Crystal; Space group; Case; Method; Remark; Isotropic ¹⁷⁷Hf hyperfine coupling a [MHz]; Axial ¹⁷⁷Hf hyperfine coupling b (A∥ = a + 2b) [MHz]
polar orthorhombic HfO2; Pca21; oxygen-site vacancy paired with substitutional titanium on the hafnium site, charge +1, spin 1/2, on the O site with 4 Hf at a mean 2.18 Å, about C1 symmetry, nucleus: Hf with 7 O at 2.09 to 2.24 Å, 3.69 Å from the atom with the most spin; PBEsol on HSE06 geometries; "hardly checked against measurements for such a metal; the electron may be partly the host's own; the isotropic part lacks core polarization"; 12.6; 0.52